Computed values

| crystal | symmetry | functional | calculated E_g [eV] |
|---|---|---|---|
| Y3In | P63/mmc | r²SCAN+rVV10 | 0.00 |